First-principles data

[GGA-PBEsol] TiSi2 in Fddd, randomly placed Cl atoms on Si sites, 6.2 per 100 lattice sites, or 9% of the Si sites: typical dNN(Cl–Cl) = 3.05 Å, typical separation of Cl from its nearest Ti neighbour = 2.49 Å, typical separation of Cl from its nearest Si neighbour = 2.69 Å, typical dNN(Ti–Ti) = 3.14 Å, typical separation of Ti from its nearest Si neighbour = 2.54 Å, typical dNN(Si–Si) = 2.48 Å
[ωB97M-V/SMD//B3LYP-D4 with no outer waters] aqueous conversion of [Sn(H2PO4)2(H2O)] (distorted trigonal pyramidal, singlet, ligand bound by 2 phosphoryl O, protonated at phosphoryl O ×4) to [Sn(H2PO4)2(H2O)2] (seesaw, singlet, ligand bound by 2 phosphoryl O, protonated at phosphoryl O ×4), balanced by liquid water; ligand, in any protonation state: phosphate (remark: not checked against measurements): ΔG°(25 °C) = 10.1 kJ/mol
[r²SCAN with semicore states] a-GaZnO (Ga:Zn = 1:5), O atom (bonded to 4 Zn at 1.92 to 2.03 Å), quenched structure 6, no defects (remark: such values missed their lab check; a learned potential made the glass): ¹⁷O quadrupolar coupling constant C_Q = -0.96 MHz
[ωB97M-V/SMD//B3LYP-D4] first intermediate in the aqueous cleavage of the Si-O bond of Si(OH)3-OH by water (helped by H2SO4), 3 further explicit waters, etchant at 1 mol/L, its parts already together, associative path; at this point: adduct: Wiberg bond order between the central Si and the leaving O = 0.42, IAO-derived charge of the silicon center = 1.89 e, IAO partial charge of the leaving oxygen atom = -0.70 e
[r²SCAN] a-InGaZnO (In:Ga:Zn = 1:1:2), Zn atom (with a share of the trapped electrons; neighbours O at 1.94, 2.05 and 2.23 Å; nearest metal In at 2.68 Å; 1.95 Å from the defect) at an O vacancy with one H 4.8 Å away (charge -1; as H on metal; the missing O was bonded to 1 In and 2 Zn; the metals nearest to the vacant site are In at 1.4 Å, Zn at 2.0 Å, Zn at 2.5 Å, Zn at 3.1 Å and Zn at 3.3 Å) (remark: such values missed their lab check; a learned potential made the glass; metals trap two of the electrons, and in HSE06 such forms are almost never as stable as charge +1): ⁶⁷Zn quadrupolar coupling constant C_Q = 27.0 MHz, quadrupolar asymmetry parameter ηQ = 0.71
[optB86b-vdW] 6-layer MoS₂ film with stacking AbA BcB CaC BcB AbA BcB, lettered from the bottom, stacking listed bottom to top, anions in uppercase (remark: not checked against measurements): lattice constant (fixed at the monolayer value) = 3.161 Å, potential step (top vacuum minus bottom vacuum) = -59.1 mV, OOP 2D polarization (positive when pointing up) = -0.523 pC/m
[r²SCAN on HSE06 geometries] β-gallium oxide in C2/m, complex of substitutional Fe on the Ga site and substitutional Ge on the Ga site (Fe_Ga–Ge_Ga), charge +1, spin 5/2, on the Ga site with 4 O at a mean 1.84 Å and the Ga site with 6 O at a mean 2.00 Å, about C1 symmetry, nucleus: O with 2 Ga at 1.84 to 1.93 Å and 1 Fe at 1.95 Å, 1.95 Å from the atom with the most spin (remark: in a test radical the isotropic part was over 25% off the all-electron value): isotropic hyperfine interaction with the oxygen-17 nucleus = -15.4 MHz, axial component of the ¹⁷O hyperfine tensor, (A∥ − A_iso)/2 = -2.36 MHz
[PBEsol ΔSCF on HSE06 geometries] a-HfO₂/a-InGaZn₄O₇ stack, Ga atom (bonded to 4 O at 1.82 to 1.93 Å; 2.8 Å from the defect's centre; 0.8 Å into the amorphous InGaZn4O7 from the interface) at an O vacancy (charge +2; 0.6 Å into the amorphous InGaZn4O7 from the interface) in a stack (remark: atoms' shifts narrowly missed their lab check; one small model of the interface; includes a wider rearrangement of the stack): ΔEB(Ga 2p) referenced to the average line position inside the a-InGaZn₄O₇ layer without the defect = -0.06 eV, Ga 2p ΔBE (initial-state part, ref. mean BE inside a-InGaZn₄O₇ without the defect) = 0.00 eV, Ga 2p final-state shift, referenced to the mean peak position in the interior of the pristine amorphous InGaZn₄O₇ = -0.06 eV
[LDA] layered hexagonal AlN alloyed with Mg and Ti (16.7% and 16.7% of the cation sublattice, respectively), flat layers imposed, in-plane cell vectors of the wurtzite phase's (0001) plane scaled by +1% biaxial strain, one special quasi-random Al₃₂Mg₈Ti₈N₄₈ cell (remark: not checked against measurements): a lattice parameter = 3.200 Å, c lattice parameter = 4.307 Å
[ωB97X-D3(BJ)] gaseous ScCl2(OtBu), name: (tert-butoxo)dichloroscandium: zero-point energy = 3.505 eV
[harmonic transition-state theory on optB88-vdW//rev-vdW-DF2] the reaction AlI2* → AlI* + I* on Al-terminated NiAl(100) (remark: the same calculation in rev-vdW-DF2 missed its lab check on barriers; an adsorbate has partly split): log10 of the forward rate constant in s⁻¹ at 200 °C = 10.5, log10 of the forward rate constant in s⁻¹ at 300 °C = 10.7, log10 of the forward rate constant in s⁻¹ at 400 °C = 10.9
[RPBE] Cl diffusion along the Σ13 (431)[-111] symmetric tilt grain boundary in fcc Cu (remark: the same calculation in r2SCAN missed its lab check): segregation energy, E_seg, with respect to the most stable bulk site in Cu (negative for attraction) = -1.10 eV
[r²SCAN+rVV10] single Sb adatom on one-layer MoTe₂: d_min(adatom–Te) at the lowest-energy adsorption site = 2.70 Å, adsorption height at the most stable site, measured from the clean surface's topmost atom = 2.58 Å, Bader charge at the lowest-energy site = -0.01 e, magnitude of the Hirshfeld atomic spin population N↑ − N↓ of the adatom at the minimum-energy site = 0.87 μB
[r²SCAN] N on O's site near the interface of amorphous Al2O3 on amorphous InGaZn4O7, 2.3 Å into the amorphous Al2O3 from interface 1, at a site bonded to 4 Al, Fermi level at the VBM of amorphous InGaZn4O7, against N2 molecules and O2 molecules (remark: one site in one model; not checked against measurements): formation energy of the +1 charge state = 4.76 eV, formation energy of the 0 charge state = 5.45 eV, formation energy of the -1 charge state = 6.70 eV
[HSE06 ΔSCF] orthorhombic-phase (100) Hf₀.₅Zr₀.₅O₂ on top of a-SiO₂, Zr atom (bonded to 6 O at 2.03 to 2.29 Å and 1 H at 2.15 Å; bonded to the added H; 1.1 Å into the orthorhombic Hf0.5Zr0.5O2 from the interface) at interstitial H (charge -1; 0.4 Å into the amorphous SiO2 from the interface) in a stack (remark: atoms' shifts narrowly missed their lab check; one small model of the interface; the alloy is an ordered stand-in): ΔEB(Zr 3d) relative to the same atom in the defect-free system = -0.44 eV
[RPBE//rev-vdW-DF2] MoCl₄ on O/Mo(321) at an O precoverage of 10.8 atoms/nm², surface cell area 1.11 nm² (remark: the same calculation in rev-vdW-DF2 missed its lab check on clean surfaces; the layer rearranges into a higher form than its reference, and a lower one may exist; it may split as it lands): surface binding energy of the adsorbate, Eb (negative if bound) = -1.30 eV